DFT results

compound  functional  remark  separation work [J/m^2]
film of TaS₂ (0001) [P6₃/mmc] on MoTe₂ (0001) [P6₃/mmc]  r2SCAN+rVV10  this method failed a lab check: work of separation  0.348